DFT results

| compound | symmetry | theory | density ρ [g cm⁻³] | crystal binding energy relative to isolated atoms [eV atom⁻¹] | density of states at the Fermi energy [per eV per atom] |
|---|---|---|---|---|---|
| UScSi | P4/nmm, No. 129 | r²SCAN | 8.76 | 5.27 | 0.614 |